First-principles data

## ordered Si0.5Ge0.5 (Pmma), +2.4% biaxial strain in (100), no Poisson relaxation
GGA-PBEsol results
strain-induced change in total energy: 14.84 meV per atom
average in-plane stress (σxx + σyy)/2 (tensile > 0): 4.402 GPa